First-principles data

formula & symmetry & theory & remark & enthalpy of formation [eV atom⁻¹] \\
\hline
Ti4CuGa5 & P4/m, No. 83 & PBEsol & - & -0.46 \\
NaPbIrH6 & F-43m, No. 216 & OFR2 & doubtful: it includes the strain energy of another functional's geometry & -0.19 \\
TaW8 & I4/mmm, No. 139 & r²SCAN & - & -0.05 \\
V4Co3Os & Im-3m, No. 229 & r²SCAN & - & -0.23 \\
Ba2SrLaRuZnO8 & Amm2 & HSE06 & - & -2.39 \\
HfPdAgAl & F-43m & HSE06 & doubtful: it includes the strain energy of another functional's geometry & -0.54 \\
MgZrNi & P-62m, No. 189 & SevenNet-0 (machine-learned potential) & - & -0.22 \\
beta-SrHN & - & HSE06 & doubtful: it includes the strain energy of another functional's geometry & -0.71 \\